First-principles data

Task: estimate the DFT (r2SCAN) result for intermetallic CaIr6Al12 (R-3m).
Answer: states at the Fermi level 0.32 per eV per atom

Q: What does DFT (r2SCAN) give for the sodium nickel sulfide NaNi4S2 (Cmmm)?
A: The states at the Fermi level is 0.45 per eV per atom.

Q: What does DFT (r2SCAN) give for the rhodium ruthenium oxide Rh2RuO6 (P4_2/mnm)?
A: The states at the Fermi level is 0.35 per eV per atom.

Q: What does DFT (r2SCAN) give for intermetallic LaMg4Co (Pmma)?
A: The states at the Fermi level is 0.46 per eV per atom.

Task: estimate the DFT (r2SCAN) result for intermetallic La11Mg9Pd4 (Cmmm).
Answer: states at the Fermi level 0.83 per eV per atom

Q: What does DFT (r2SCAN) give for the hafnium zirconium indium carbide HfZr3In2C2 (P3m1)?
A: The states at the Fermi level is 0.25 per eV per atom.

Q: What does DFT (r2SCAN) give for intermetallic W2MoAl8 (C2/m)?
A: The states at the Fermi level is 0.052 per eV per atom.

Q: What does DFT (r2SCAN) give for intermetallic Ca2NiAu3Ga4 (P-4m2)?
A: The states at the Fermi level is 0.42 per eV per atom.

Q: What does DFT (r2SCAN) give for LaPd2PtP (P4/nmm)?
A: The states at the Fermi level is 0.39 per eV per atom.

Q: What does r²SCAN+rVV10 give for Eu2AsI (R-3m)?
A: The states at the Fermi level is 0.33 per eV per atom.

Q: What does DFT (r2SCAN) give for intermetallic CaPdAu3 (Cmcm)?
A: The states at the Fermi level is 0.34 per eV per atom.

Q: What does DFT (r2SCAN) give for the lanthanum gold arsenide LaAu4As (F-43m)?
A: The states at the Fermi level is 0.052 per eV per atom.

Task: estimate the DFT (r2SCAN) result for intermetallic Ca2ScAg2 (P4/mbm).
Answer: states at the Fermi level 0.60 per eV per atom

Q: What does DFT (r2SCAN) give for the yttrium chromium aluminum carbide Y2CrAlC (P4/mmm)?
A: The states at the Fermi level is 0.34 per eV per atom.

Task: estimate the DFT (r2SCAN) result for Fe5Si (Cmmm).
Answer: states at the Fermi level 0.63 per eV per atom

Task: estimate the DFT (r2SCAN) result for intermetallic Ag3ZnAl2 (Pmmn).
Answer: states at the Fermi level 0.25 per eV per atom